DFT results

## Cu$_{21}$OTe$_{16}$ in Pm, wavelength: 633, thickness: 10
PBEsol, from the optical spectrum results
plasma energy of the free electrons: 2.37 eV

## Cu$_3$AgSnP$_{10}$ in R3m, temperature: 600, bands: hse06, carriers: electrons, doping: 19
r²SCAN's bands fitted to HSE06's (with spin-orbit coupling) results
band gap of the bands used, in HSE06 with spin-orbit coupling: 1.21 eV

## Rb6MgCl8 in Fm-3m, temperature: 300
Boltzmann equation in PET-MAD, on a structure that the potential relaxed and DFT didn't results
share of the lattice thermal conductivity that is tunnelling between modes at 300 K by the Boltzmann equation in a learned potential: 16.61 %
share of the heat-carrying phonons' scattering that is by four-phonon collisions at 300 K by the Boltzmann equation in a learned potential: 15.1 %
free path beyond which half of the heat is carried at 300 K by the Boltzmann equation in a learned potential: 15.2 nm
lattice thermal conductivity along a at 300 K by the Boltzmann equation in a learned potential: 1.03 W/(m K)
lattice thermal conductivity along b at 300 K by the Boltzmann equation in a learned potential: 1.03 W/(m K)
lattice thermal conductivity along c at 300 K by the Boltzmann equation in a learned potential: 1.03 W/(m K)

## NiCu$_3$Zn$_2$ in P4/mmm
revTPSS results
density: 9.04 g/cm³
states at Fermi level: 0.30 per eV per atom

## ScAl$_7$N$_8$ in Cm
HSE06 results
calculated band gap: 5.36 eV

## RbKNi4Co2O12 in C2/m
r²SCAN+U results
density: 4.22 g/cm³
energy above competing phases: 0 meV/atom

## AgHgCdInS$_4$ in I$\bar{4}$
r²SCAN+rVV10 results
strongest infrared line: 223 cm⁻¹
strength of the strongest infrared line: 1084 km/mol per formula unit
strength per volume of all the infrared lines: 12.18 km/mol per Å³
share of the strongest infrared line in the strength of all: 45 %
highest vibration at Γ, without the longitudinal shift: 315 cm⁻¹

## Ca$_5$BiO$_5$ in P4/mmm
rev-vdW-DF2 results
volume: 15.8 Å³/atom

## Pb$_4$Sn$_2$TaSbO$_{13}$ in C2, temperature: 300
r2SCAN results
lattice thermal conductivity in its best direction at 300 K by the Boltzmann equation in r2SCAN: 0.99 W/(m K)
mean lattice thermal conductivity with one isotope of each element at 300 K by the Boltzmann equation in r2SCAN: 0.94 W/(m K)
share of the heat-carrying phonons' scattering that is by four-phonon collisions at 300 K by the Boltzmann equation in r2SCAN: 21.7 %
free path beyond which half of the heat is carried at 300 K by the Boltzmann equation in r2SCAN: 0.9 nm
lattice thermal conductivity along a at 300 K by the Boltzmann equation in r2SCAN: 0.96 W/(m K)
lattice thermal conductivity along b at 300 K by the Boltzmann equation in r2SCAN: 0.91 W/(m K)

## Gd2Mn2Ni5Cu3 in Cmcm
r2SCAN results
formation energy: -0.27 eV/atom

## TiGeVO$_6$ in P4$_2$nm, gap: G0W0, wavelength: 193, period: 100, width: 30, height: 150
Meep, on r²SCAN+U with the gap of VASP's G0W0 from r²SCAN results
wire-grid extinction ratio at 193 nm: 40.4 dB
wire-grid transmittance at 193 nm: 28 %

## AgAlSi2As4 in I-4, temperature: 600, bands: hse06, carriers: electrons, doping: 19
perturbation theory (r²SCAN) results
electronic permittivity, as AMSET was given it: 12.1

## Bi$_6$TeO$_{12}$ in P$\bar{1}$
r2SCAN results
bulk modulus: 38 GPa

## NaLi2P in Fm-3m
r²SCAN+rVV10 results
formation energy: -0.66 eV/atom

## PbGeTe2 in R3m
HSE06 results
calculated band gap: 1.06 eV

## CdRh$_2$Se$_4$ in Fd$\bar{3}$m
DD-r²SCANH with spin-orbit coupling results
excess of the least direct gap over the band gap by DD-r2SCANH: 0.13 eV